{"formula": "ordered SnTe0.75S0.25", "sg": "Pm-3m", "xc": "PET-OMat-S (machine-learned potential)", "remark": "doubtful: the cell and its end members may not have kept one structure", "E_mix (ref. SnTe and SnS, both Fm-3m) [meV atom⁻¹]": 57.77}
{"formula": "ordered GaSe0.5S0.5", "case": "two-dimensional structure", "xc": "PBE", "theoretical VBM–CBM gap [eV]": 2.01}